Li6Sr3Ta2O11 (Pmma); GW (G₀W₀@r²SCAN); calculated band gap: 6.74 eV
BeCaSi (P6_3/mmc); DFT-r2SCAN; calculated band gap: 0.00 eV
BiCl3 (Cmc2_1); HSE06+D3; calculated band gap: 3.90 eV
AlLi3S3 (C2/c); DFT-HSE06; calculated band gap: 5.22 eV
ZrBiRb3O6 (C2); r²SCAN+rVV10; calculated band gap: 1.49 eV
CdI2-type MgI2 (P-3m1); HSE06+D3; calculated band gap: 4.41 eV
MgCa2Sb2 (Pnma); DFT-HSE06; calculated band gap: 0.83 eV
Sr3O(CO4) (Pnma); DFT-HSE06; calculated band gap: 5.95 eV
LuNaTe2 (P-3m1); DFT-HSE06; calculated band gap: 1.97 eV
CoLaGe (P4/nmm); DFT-HSE06; calculated band gap: 0.00 eV
AlZn (P4/nmm); DFT-r2SCAN; calculated band gap: 0.00 eV
RuBaP (P4/mmm), no spin; r²SCAN+rVV10; calculated band gap: 0.00 eV
scheelite-type PbWO4 (I41/a); DFT-HSE06; calculated band gap: 4.42 eV; vs lab value: band gap = 3.9 eV (scheelite)
LuLi3I6 (C2); DFT-HSE06; calculated band gap: 4.34 eV
Hg5Bi2Si4F36 (P-3); DFT-r2SCAN; calculated band gap: 2.79 eV
Pt2ZnAl (Fm-3m); DFT-r2SCAN; calculated band gap: 0.00 eV